Task: estimate the optB88-vdW result for TiWPt2Al4 (Pmm2) (remark: doubtful: it includes the strain energy of another functional's geometry).
Answer: formation enthalpy -0.49 eV/atom

Task: estimate the DFT (PBEsol) result for Co2AuCu2In (P3m1).
Answer: formation enthalpy 0.17 eV/atom

Task: estimate the MACE-MPA-0 (machine-learned potential) result for InCr4NiSe8 (F-43m).
Answer: formation enthalpy -0.49 eV/atom

Task: estimate the TM result for BaIr2In9 (P6/mmm) (remark: doubtful: it includes the strain energy of another functional's geometry).
Answer: formation enthalpy -0.30 eV/atom

Task: estimate the OFR2 result for CaMnF6 (P312).
Answer: formation enthalpy -3.00 eV/atom

Q: What does HSE06 hybrid DFT give for ordered ScAs0.5Sb0.5 (Imma) (remark: doubtful: it includes the strain energy of another functional's geometry)?
A: The formation enthalpy is -1.33 eV/atom.

Q: What does rSCAN give for ScTe4 (P4/mcc) (remark: doubtful: it includes the strain energy of another functional's geometry)?
A: The formation enthalpy is -0.65 eV/atom.

Q: What does DFT (PBEsol) give for TiAu3 (Pm-3m)?
A: The formation enthalpy is -0.13 eV/atom.